Task: estimate the rev-vdW-DF2 result for the Fe adatom defect in free-standing monolayer MoS2 (2H phase).
Answer: q at EF = E_VBM + Eg/2 0.00 e

Q: What does rev-vdW-DF2 give for the Fe adatom defect in free-standing monolayer WS2 (2H phase)?
A: The q at EF = E_VBM + Eg/2 is 0.00 e.

Task: estimate the rev-vdW-DF2 result for vanadium on W's site beside O on Se's site in free-standing monolayer 2H-WSe2.
Answer: q at EF = E_VBM + Eg/2 -1 e

Q: What does r2SCAN+rVV10 give for a vacancy of B beside an adatom of H in free-standing monolayer h-BN?
A: The q at EF = E_VBM + Eg/2 is -1 e.

Q: What does dielectric-dependent range-separated hybrid r2SCAN give for the Ni adatom defect in free-standing monolayer MoTe2 (2H phase)?
A: The q at EF = E_VBM + Eg/2 is 0.00 e, the maximum stable charge state is 1 e and the minimum stable charge state is 0.00 e.

Q: What does r2SCAN+rVV10 give for freestanding 1T-SnS2 monolayer with one Sb adatom (remark: a further charge may be stable)?
A: The q at EF = E_VBM + Eg/2 is 1 e.

Task: estimate the r2SCAN+rVV10 result for rhenium substituting for tungsten in a free-standing 2H Janus WSSe single layer.
Answer: q at EF = E_VBM + Eg/2 1 e

Q: What does HSE06 give for tin substituting for germanium in a free-standing black-phosphorus-like puckered GeS monolayer?
A: The q at EF = E_VBM + Eg/2 is 0.00 e and the sole thermodynamically stable charge is 0.00 e.

Q: What does r2SCAN+rVV10 give for Ti vacancy in freestanding monolayer TiS3?
A: The q at EF = E_VBM + Eg/2 is 0.00 e.

Q: What does dielectric-dependent range-separated hybrid r2SCAN give for substitutional Re on the Pt site in freestanding 1T-PtSe2 monolayer?
A: The q at EF = E_VBM + Eg/2 is 0.00 e, the maximum stable charge state is 1 e and the minimum stable charge state is -1 e.

Task: estimate the r2SCAN+rVV10 result for Se-site O in free-standing 2H-MoSe2 single layer.
Answer: q at EF = E_VBM + Eg/2 0.00 e

Q: What does dielectric-dependent range-separated hybrid r2SCAN give for substitutional Cr on the Zr site in freestanding 1T-ZrS2 monolayer?
A: The q at EF = E_VBM + Eg/2 is -1 e, the maximum stable charge state is 1 e and the minimum stable charge state is -1 e.

Q: What does rev-vdW-DF2 give for an adatom of S on the S face on free-standing monolayer MoSSe (Janus 2H)?
A: The q at EF = E_VBM + Eg/2 is 0.00 e.

Task: estimate the rev-vdW-DF2 result for Se-substitutional Cl in freestanding ML InSe.
Answer: q at EF = E_VBM + Eg/2 1 e

Q: What does r2SCAN+rVV10 give for S-substitutional Se in freestanding ML GaS?
A: The q at EF = E_VBM + Eg/2 is 0.00 e.

Task: estimate the HSE06 result for S vacancy (V_S) in an unsupported 1T-HfS2 monolayer.
Answer: q at EF = E_VBM + Eg/2 2 e, maximum stable charge state 2 e and minimum stable charge state 0.00 e